First-principles data

r²SCAN predicts that substitutional zinc on the copper site in Au2CuAlTe4 [I-42m, no. 121] (1 in 4) has a substitutional energy of -0.73 eV.